We ran RPA@r²SCAN on NaLi2BiO4 in Fmmm and found that its mixing enthalpy with respect to I4/mmm Li3BiO4 and I4/mmm Na3BiO4 is 13.02 meV atom⁻¹.
We ran DFT-HSE06 on neutral V_Sb in CaMg2AsSb in P3m1 (45-atom supercell, elemental reference states) (remark: doubtful: it includes the strain energy of another functional's geometry) and found that its formation energy is 3.5 eV.
When ordered Mg0.5Zn2.5Hf2 in P4/mmm is calculated with PET-MAD-S 1.6 (machine-learned potential) (remark: doubtful: it relaxed to a cell whose proportions differ from the given one's by over 8%), the V/N is 18 Å³/atom.
We ran r²SCAN+rVV10 on Ti6CoNi2Pd3 in Cmmm (remark: doubtful: the cell and its end members may not have kept one structure) and found that its mixing enthalpy with respect to P4/mmm Ti2CoPd and P4/mmm Ti2NiPd is 2.703 meV atom⁻¹.
We ran HSEsol on CaZnCl4 in I41/a and found that its calculated E_g is 5.9 eV.
We ran DFT (LDA) on the (311) surface of fluorite-type PtSn2 in Fm-3m (5.8 Å film) (remark: doubtful) and found that its work function φ is 4.6 eV.
When ordered Mg0.5Zn0.5Se in Pmn21 is calculated with DFT-HSE06, the enthalpy of formation is -1.1 eV per atom.
When neutral V_Bi in Sc4GaC2Bi in P-6m2 (simulation box of 32 atoms) is calculated with DFT-r2SCAN, the mean radial displacement of the defect's first coordination shell (positive outward) is -0.003 Å and the largest atomic shift in the host crystal is 0.239 Å.
When ZnAg11Nb4S16 in I-42m is calculated with DFT (LDA) (remark: doubtful), the largest single-site spin moment (m_max) is 0.000 μB.
When hafnium germanate in C2/c is calculated with GW (G₀W₀@r²SCAN), the calculated width of the largest electronic gap close to E_F is 6.587 eV and the calculated HOMO-LUMO gap is 6.587 eV.
When Cr_Ga in Mn2CoGa in F-43m (on 1 of 8 sublattice sites) is calculated with DFT-PBEsol (remark: doubtful), the substitutional energy is 1.0 eV.
We ran r²SCAN+SOC on neutral V_W (site 3 of 3) in Ta3W2Mo in Cmmm (36-atom supercell, elemental reference states) (remark: doubtful: it includes the strain energy of another functional's geometry) and found that its formation energy is 3.3 eV.